Simulation summary

crystal; system; theory; conduction band minimum below the vacuum level [eV]
vanadium disulfide (VS2); isolated sheet; PBEsol+U; 5.7